compound	functional	energy barrier for the surface reaction from the adsorbed initial state [eV]
decomposition of adsorbed COH to adsorbed OH and adsorbed atomic carbon on the Rh(211) surface	RPBE//rev-vdW-DF2	1.13